First-principles data

compound & system & method & remark & result \\
\hline
amorphous SiO2 with 4.1 OH groups/nm² & C atom (in C6H20AlN3; bonded to 3 H and N; C-N 1.49 Å; one of 4 alike) of reacted Al(NMe2)3 (turned into C6H20AlN3 (with H2 from the slab, on O)), surface coverage 0.69 nm⁻² & r2SCAN+rVV10 & one small patch, and a learned potential made the glass; the surface is metastable, as it has a lower form; other products may be lower & length of the C–H bond 1.09 Å; height above the topmost non-hydrogen atom of the adsorbate-free surface -0.9 Å \\
bare Ru(0001) & C atom (bonded to H, O and C, and to 2 Ru of the surface) of intact adsorbed MeCHO, coverage 0.99 per nm² & r2SCAN+rVV10 & at best metastable, as a reacted form is lower & length of the C–H bond 1.21 Å; length of the C–O bond 1.35 Å; carbon–carbon bond length 1.51 Å; shortest adsorbate–surface C–Ru distance 2.18 Å; longest C–Ru(surf) bond length 2.23 Å; height above the topmost non-hydrogen atom of the adsorbate-free surface 1.8 Å \\